Calculated properties

We ran r2SCAN on MgZn2O3 (Cc, monoclinic) and found that its max. EO coefficient rij is 2.47 pm/V, its largest EO figure of merit n³r is 17.5 pm/V and its highest n³r normalized by the relative permittivity in the field direction is 2.32 pm/V.
When 3R-MoSe2 (R3m, rhombohedral) is calculated with r2SCAN and r2SCAN+rVV10, the max. EO coefficient rij is 1.70 pm/V, the largest EO figure of merit n³r is 30.6 pm/V and the highest n³r normalized by the relative permittivity in the field direction is 4.42 pm/V.
When TmCuS2 (Pnma, orthorhombic) is calculated with r2SCAN, the max. EO coefficient rij is 0.00 pm/V, the largest EO figure of merit n³r is 0.00 pm/V and the highest n³r normalized by the relative permittivity in the field direction is 0.00 pm/V.
We ran r2SCAN on βII-Li3VO4 and found that its max. EO coefficient rij is 0.63 pm/V, its largest EO figure of merit n³r is 3.45 pm/V and its highest n³r normalized by the relative permittivity in the field direction is 0.53 pm/V.
We ran r2SCAN on Ba2TiSi2O8 (P4bm) and found that its max. EO coefficient rij is 4.85 pm/V, its largest EO figure of merit n³r is 27.1 pm/V and its highest n³r normalized by the relative permittivity in the field direction is 2.08 pm/V.